{"compound": "SbNbCl4I4", "space_group": "Pmmm", "method": "r²SCAN+rVV10", "density of states within about 0.2 eV of the Fermi level [states/eV per atom]": 0.290}
{"compound": "delta′-dititanium nitride", "method": "DFT (PBE)", "density of states within about 0.2 eV of the Fermi level [states/eV per atom]": 0.424}
{"compound": "Sr2TiRuO6", "space_group": "I4/m", "system": "+1.6% biaxial strain in the (001) plane", "method": "LAK", "density of states within about 0.2 eV of the Fermi level [states/eV per atom]": 0.210, "spin polarisation near the Fermi level [%]": -100, "largest spin moment on one atom [μB]": 1.490}
{"compound": "face-centered cubic copper", "experiment": "shear modulus = 48 GPa (polycrystal, 293 K), Young's modulus = 125 GPa (fcc, 298 K), C11 = 168.4 GPa (single crystal, 300 K, adiabatic), C12 = 122.5 GPa (fcc, single crystal, 298 K)", "method": "DFT (r2SCAN)", "density of states within about 0.2 eV of the Fermi level [states/eV per atom]": 0.283, "mean Fermi velocity [10⁵ m/s]": 11.51, "shear modulus (Hill average) [GPa]": 57.33, "Young's modulus (Hill average) [GPa]": 153.8, "elastic constant C11 [GPa]": 200.0, "elastic constant C12 [GPa]": 142.3}
{"compound": "RhRu4 intermetallic", "space_group": "R-3m", "method": "WC", "density of states within about 0.2 eV of the Fermi level [states/eV per atom]": 1.073}
{"compound": "Hf4CrN5", "space_group": "I4/m", "method": "DFT (r2SCAN)", "density of states within about 0.2 eV of the Fermi level [states/eV per atom]": 0.327, "spin polarisation near the Fermi level [%]": 22.43, "largest spin moment on one atom [μB]": 3.032}
{"compound": "C54 titanium disilicide", "space_group": "Fddd", "system": "under 4 GPa", "method": "DFT (PBEsol)", "density of states within about 0.2 eV of the Fermi level [states/eV per atom]": 0.358}
{"compound": "ordered Mg0.5Cd0.5Ag", "space_group": "Fm-3m", "method": "vdW-DF-C09", "density of states within about 0.2 eV of the Fermi level [states/eV per atom]": 0.260, "mean Fermi velocity [10⁵ m/s]": 13.93, "shear modulus (Hill average) [GPa]": 29.23, "Young's modulus (Hill average) [GPa]": 78.75, "elastic constant C11 [GPa]": 96.70, "elastic constant C12 [GPa]": 80.56}
{"compound": "europium nickel arsenide EuNi2As2", "space_group": "I4/mmm", "method": "DFT (PBE)", "remark": "doubtful", "density of states within about 0.2 eV of the Fermi level [states/eV per atom]": 0.944, "spin polarisation near the Fermi level [%]": 47.51}
{"compound": "iron tantalum sulfide FeTaS4", "space_group": "P-6m2", "system": "(0001)-plane biaxial strain: +3%, cell clamped out of plane", "method": "PBE+D3(BJ)", "density of states within about 0.2 eV of the Fermi level [states/eV per atom]": 0.673, "spin polarisation near the Fermi level [%]": -20.51, "largest spin moment on one atom [μB]": 1.650, "energy relative to the unstrained cell [meV/atom]": 19.75, "mean in-plane stress, positive in tension [GPa]": 5.752}
{"compound": "B2 cobalt monoaluminide", "space_group": "Pm-3m", "method": "SCAN", "density of states within about 0.2 eV of the Fermi level [states/eV per atom]": 0.339, "mean Fermi velocity [10⁵ m/s]": 2.909}
{"compound": "CoAuSn8 intermetallic", "space_group": "C222", "method": "vdW-DF-cx", "density of states within about 0.2 eV of the Fermi level [states/eV per atom]": 0.450}
{"compound": "Fe3CoMn3", "space_group": "Cm", "method": "DFT (r2SCAN)", "remark": "doubtful", "density of states within about 0.2 eV of the Fermi level [states/eV per atom]": 1.464}
{"compound": "fluorite-type PtAl2", "space_group": "Fm-3m", "method": "PW91", "density of states within about 0.2 eV of the Fermi level [states/eV per atom]": 0.397, "mean Fermi velocity [10⁵ m/s]": 9.894}
{"compound": "Au2In3 intermetallic", "space_group": "C2/m", "method": "DFT (PBEsol)", "density of states within about 0.2 eV of the Fermi level [states/eV per atom]": 0.392}
{"compound": "CoNiAl2 intermetallic", "space_group": "P4/mmm", "system": "+4.5% [100]/[001] shear strain", "method": "DFT (r2SCAN)", "density of states within about 0.2 eV of the Fermi level [states/eV per atom]": 0.343, "mean Fermi velocity [10⁵ m/s]": 6.462, "spin polarisation near the Fermi level [%]": 21.37, "largest spin moment on one atom [μB]": 0.776}